We ran r²SCAN on Cs1 O6 Ti3 in C2/m and found that its formation energy is -3.12 eV/atom.

When Cu1 F8 Nb1 in P-1 is calculated with r2SCAN+rVV10, the formation energy is -2.55 eV/atom.

We ran r²SCAN on Cs10 P2 Te3 in Cmmm and found that its formation energy is -0.88 eV/atom.

When As1 In15 Na1 O48 Y15 in P1 is calculated with HSE06, the formation energy is -2.54 eV/atom.

When Nb2 Se1 in C2/m is calculated with r²SCAN, the formation energy is -0.62 eV/atom.

When Mg16 S1 Te31 Zn16 in Cmm2 is calculated with HSEsol, the formation energy is -0.79 eV/atom.

When Al1 Ca2 O6 Ta1 in R-3 is calculated with r²SCAN, the formation energy is -3.35 eV/atom.

We ran r²SCAN on ε-Cu3Sb in Pmmn and found that its formation energy is 0.10 eV/atom. When Cu3Sb (phase not stated) is measured, the formation enthalpy is -2.5 kcal/mol (298 K).